{"formula": "the gas-phase dissociative electron attachment e⁻ + SiHFBrI → SiHFI + Br⁻", "xc": "PBE0-D3(BJ)//ωB97X-D3(BJ)", "remark": "not checked against measurements", "thermochemical threshold energy at 0 K [eV]": 0.66}
{"formula": "gas-phase dissociative ionization e⁻ + SiMe2(OSiMe3) → SiMe2⁺ + OSiMe3 + 2 e⁻", "xc": "B2GP-PLYP-D3(BJ)//ωB97X-D3(BJ)", "remark": "not checked against measurements", "thermochemical threshold energy at 0 K [eV]": 12.33}
{"formula": "gas-phase dissociative ionization e⁻ + CuCp(NMe3) → CuCp⁺ + NMe3 + 2 e⁻", "xc": "B2GP-PLYP-D3(BJ)//ωB97X-D3(BJ)", "remark": "not checked against measurements", "thermochemical threshold energy at 0 K [eV]": 9.27}
{"formula": "gas-phase dissociative ionization e⁻ + HfMe4 → HfMe3⁺ + CH3 + 2 e⁻", "xc": "r2SCAN-D4//ωB97X-D3(BJ)", "remark": "not checked against measurements", "thermochemical threshold energy at 0 K [eV]": 9.50}
{"formula": "dissociative electron capture by gaseous ScBr₃ to give ScBr₂ + Br⁻", "xc": "r2SCAN-D4//ωB97X-D3(BJ)", "remark": "not checked against measurements", "thermochemical threshold energy at 0 K [eV]": 1.26}
{"formula": "gas-phase ion-pair formation e⁻ + GeH2(thf) → GeH2⁻ + THF⁺ + e⁻", "case": "thf: tetrahydrofuran", "xc": "r2SCAN-D4//ωB97X-D3(BJ)", "remark": "not checked against measurements", "thermochemical threshold energy at 0 K [eV]": 8.46}
{"formula": "gas-phase dissociative electron attachment e⁻ + SnMe2(OH) → SnMe2 + OH⁻", "xc": "PBE0-D3(BJ)//ωB97X-D3(BJ)", "remark": "not checked against measurements", "thermochemical threshold energy at 0 K [eV]": 1.23}
{"formula": "gas-phase dissociative electron attachment e⁻ + LaEtCl2 → LaCl2⁻ + C2H5", "xc": "B2GP-PLYP-D3(BJ)//ωB97X-D3(BJ)", "remark": "not checked against measurements", "thermochemical threshold energy at 0 K [eV]": 1.39}
{"formula": "gas-phase dissociative ionization e⁻ + AlH2(SMe) → AlH2⁺ + SMe + 2 e⁻", "xc": "PBE0-D3(BJ)//ωB97X-D3(BJ)", "remark": "not checked against measurements", "thermochemical threshold energy at 0 K [eV]": 10.97}
{"formula": "gas-phase dissociative electron attachment e⁻ + SiCl2(OEt) → SiCl2⁻ + OEt", "xc": "B2GP-PLYP-D3(BJ)//ωB97X-D3(BJ)", "remark": "not checked against measurements; a structure keeps a stray imaginary mode", "thermochemical threshold energy at 0 K [eV]": 1.94}
{"formula": "gas-phase ion-pair formation e⁻ + GeMe3(OtBu) → GeMe2(OtBu)⁺ + CH3⁻ + e⁻", "xc": "ωB97M-V//ωB97X-D3(BJ)", "remark": "not checked against measurements", "thermochemical threshold energy at 0 K [eV]": 9.42}
{"formula": "the gas-phase dissociative electron attachment e⁻ + TiCl3(NH2) → TiCl2(NH2)⁻ + Cl", "xc": "CCSD(T)//ωB97X-D3(BJ)", "remark": "not checked against measurements; some of this molecule's thresholds have a large triples correction", "thermochemical threshold energy at 0 K [eV]": 2.95}
{"formula": "the gas-phase dissociative electron attachment e⁻ + IrBr3 → IrBr2⁻ + Br", "xc": "CCSD(T)//ωB97X-D3(BJ)", "remark": "not checked against measurements", "thermochemical threshold energy at 0 K [eV]": -1.16}
{"formula": "gas-phase ion-pair formation e⁻ + MoO2Me → Mo(O)Me⁺ + O⁻ + e⁻", "xc": "r2SCAN-D4//ωB97X-D3(BJ)", "remark": "not checked against measurements", "thermochemical threshold energy at 0 K [eV]": 12.86}
{"formula": "electron-attachment-induced fragmentation of vapor-phase HfHCl₃ into HfHCl₂⁻ and neutral Cl", "xc": "B2GP-PLYP-D3(BJ)//ωB97X-D3(BJ)", "remark": "not checked against measurements", "thermochemical threshold energy at 0 K [eV]": 4.37}
{"formula": "the gas-phase dissociative ionization e⁻ + BFI2 → BI2 + F⁺ + 2 e⁻", "xc": "r2SCAN-D4//ωB97X-D3(BJ)", "remark": "not checked against measurements", "thermochemical threshold energy at 0 K [eV]": 24.25}
{"formula": "gas-phase dissociative electron attachment e⁻ + GaH2(SiMe3) → GaH(SiMe3)⁻ + H", "xc": "B2GP-PLYP-D3(BJ)//ωB97X-D3(BJ)", "remark": "not checked against measurements", "thermochemical threshold energy at 0 K [eV]": 2.06}
{"formula": "gas-phase ion-pair formation e⁻ + CMe4 → CH2tBu⁺ (rearranged) + H⁻ + e⁻", "case": "parent molecule: neopentane", "xc": "CCSD(T)//ωB97X-D3(BJ)", "remark": "not checked against measurements", "thermochemical threshold energy at 0 K [eV]": 10.23}
{"formula": "electron-impact fragmentation of SeO₂Cl₂ gas into a rearranged SeO₂Cl⁺ cation and the atomic anion Cl⁻", "xc": "CCSD(T)//ωB97X-D3(BJ)", "remark": "not checked against measurements", "thermochemical threshold energy at 0 K [eV]": 8.15}
{"formula": "dissociative electron capture by C₂HF₅ in the gas phase giving CF₃ + CHF₂⁻", "case": "parent molecule: pentafluoroethane", "xc": "ωB97M-V//ωB97X-D3(BJ)", "remark": "not checked against measurements", "thermochemical threshold energy at 0 K [eV]": 3.38}
{"formula": "the gas-phase ion-pair formation e⁻ + AsOF → AsO⁺ + F⁻ + e⁻", "xc": "r2SCAN-D4//ωB97X-D3(BJ)", "remark": "not checked against measurements", "thermochemical threshold energy at 0 K [eV]": 10.07}
{"formula": "gas-phase dissociative ionization e⁻ + MoMeF2 → MoMeF + F⁺ + 2 e⁻", "xc": "CCSD(T)//ωB97X-D3(BJ)", "remark": "not checked against measurements", "thermochemical threshold energy at 0 K [eV]": 22.77}
{"formula": "the gas-phase ion-pair formation e⁻ + Zn(NH2)2 → Zn(NH2)⁺ + NH2⁻ + e⁻", "xc": "ωB97M-V//ωB97X-D3(BJ)", "remark": "not checked against measurements", "thermochemical threshold energy at 0 K [eV]": 10.95}
{"formula": "gas-phase dissociative ionization e⁻ + Ta(NtBu)F3 → TaF3⁺ + NtBu + 2 e⁻", "xc": "r2SCAN-D4//ωB97X-D3(BJ)", "remark": "not checked against measurements", "thermochemical threshold energy at 0 K [eV]": 13.90}
{"formula": "gas-phase ion-pair formation e⁻ + HfBr(NMe2)2 → HfBr(NMe2)⁺ + NMe2⁻ + e⁻", "xc": "r2SCAN-D4//ωB97X-D3(BJ)", "remark": "not checked against measurements", "thermochemical threshold energy at 0 K [eV]": 9.89}
{"formula": "gas-phase dissociative ionization e⁻ + As(tBu)Cl2 → AsCl2 + tBu⁺ + 2 e⁻", "xc": "PBE0-D3(BJ)//ωB97X-D3(BJ)", "remark": "not checked against measurements", "thermochemical threshold energy at 0 K [eV]": 9.09}
{"formula": "gas-phase dissociative ionization e⁻ + n-C6H14 → CH3CH2CHCH2CH2CH3 + H⁺ + 2 e⁻", "case": "parent molecule: hexane", "xc": "PBE0-D3(BJ)//ωB97X-D3(BJ)", "thermochemical threshold energy at 0 K [eV]": 17.64}
{"formula": "the gas-phase ion-pair formation e⁻ + WF5(NEt2) → WF5⁻ + NEt2⁺ (rearranged) + e⁻", "xc": "r2SCAN-D4//ωB97X-D3(BJ)", "remark": "not checked against measurements", "thermochemical threshold energy at 0 K [eV]": 6.40}
{"formula": "gas-phase dissociative electron attachment e⁻ + ZrCpBr3 → ZrCpBr2 + Br⁻", "xc": "ωB97M-V//ωB97X-D3(BJ)", "remark": "not checked against measurements", "thermochemical threshold energy at 0 K [eV]": 0.69}
{"formula": "gas-phase dissociative ionization e⁻ + TiCl(NMe2)2 → TiCl(NMe2) + NMe2⁺ + 2 e⁻", "xc": "r2SCAN-D4//ωB97X-D3(BJ)", "remark": "not checked against measurements; a ground state's spin is unsure; the ion is taken intact, though it has a lower isomer", "thermochemical threshold energy at 0 K [eV]": 12.05}
{"formula": "gas-phase dissociative electron attachment e⁻ + TeH(tBu) → TeH + tBu⁻", "xc": "r2SCAN-D4//ωB97X-D3(BJ)", "remark": "not checked against measurements", "thermochemical threshold energy at 0 K [eV]": 1.97}
{"formula": "reaction TiCl(OH)₂(g) + e⁻ → TiCl(OH)⁺(g) + OH⁻(g) + e⁻", "xc": "PBE0-D3(BJ)//ωB97X-D3(BJ)", "remark": "not checked against measurements", "thermochemical threshold energy at 0 K [eV]": 10.75}